Calculated properties

We ran r2SCAN meta-GGA on Sr2Ni3 in No. 64 and found that its ε″ (interband, 0.5 eV) is 38, its ε″ (interband, 0.75 eV) is 42, its ε″ (interband, 1 eV) is 23, its ε″ (interband, 1.25 eV) is 19, its ε″ (interband, 1.5 eV) is 20 and its ε″ (interband, 2 eV) is 18.
When RbTlGa2Br8 in No. 148 is calculated with r2SCAN+rVV10, the mean Bader charge on rubidium atoms is 0.88 e, the mean Bader charge on thallium atoms is 0.73 e, the mean Bader charge on gallium atoms is 1.40 e and the mean Bader charge on bromine atoms is -0.55 e.
When Tl3Pb2CeTe6 in No. 12 is calculated with r2SCAN+rVV10, the EFG tensor eigenvalue Vzz for Pb is -2.64 ×10²¹ V/m² and the (Vxx − Vyy)/Vzz at the Pb site is 0.66.
We ran r2SCAN meta-GGA on Mn2Rh3Ge in No. 164 and found that its net spin moment is 1.52 μB/atom.
When Zr5GaSb2 in No. 140 is calculated with r2SCAN meta-GGA, the interband ε2 averaged over 800–2500 nm is 37.
When Ba2PtCmO6 in No. 225 is calculated with r2SCAN meta-GGA, the calculated total gap width in the non-metallic spin channel is 2.98 eV.
When Hg3CdTe4 in No. 215 is calculated with GW (G0W0@HSE06), the calculated band gap is 0.43 eV.
When AgMnCl5 in Cc is calculated with r2SCAN+U+rVV10, the EFG tensor eigenvalue Vzz for Ag is -6.17 ×10²¹ V/m², the (Vxx − Vyy)/Vzz at the Ag site is 0.70, the EFG tensor eigenvalue Vzz for Mn is -1.37 ×10²¹ V/m², the (Vxx − Vyy)/Vzz at the Mn site is 0.89, the magnitude of the Mn quadrupole coupling constant is 11.0 MHz and the highest zero-field quadrupole resonance frequency of the Mn nuclei is 2.95 MHz.